Calculated properties

1. reduced-density amorphous InGaZnO₄ (ρ = 4.75 g cm⁻³), O atom (bonded to 2 In and 1 Ga; 2.95 Å from the defect) at interstitial H (charge -1; as a hydroxyl; nearest metals Ga at 2.4 Å, Zn at 2.7 Å, In at 2.7 Å, In at 2.9 Å and Ga at 2.9 Å): LAK on r2SCAN geometries (remark: such values missed their lab check; a learned potential made the glass; it may ionize in a larger cell; metals trap two of the electrons, and in HSE06 such forms are almost never as stable as charge +1; the sign means little, as η is near 1) quadrupole coupling C_Q of ¹⁷O -4.06 MHz